DFT results

crystal	space group	case	method	surface energy γ [J m⁻²]
Ga2 Rh2 Sr1	Fddd	(010) surface plane, 5.2 Å film	r²SCAN	1.35